Task: estimate the SevenNet-0 (machine-learned potential) result for PtRu3Sc2 (R-3m) (remark: without LO-TO splitting).
Answer: highest optical phonon frequency at Γ 322 cm-1